Computed values

- vanadium tin selenide (VSnSe4) (space group P2/m): PBE+D3(BJ) formation energy -0.45 eV atom⁻¹